At the rev-vdW-DF2 level, SiH₂Cl₂ on θ = 0.5 ML O (threefold hollows, 2×1) on W(110) (0.88 intact molecules per nm²) (remark: not checked against measurements; at best metastable, as a reacted form is lower in r2SCAN+rVV10) shows an E_slab+ads − E_slab − E_ads,free of -0.42 eV.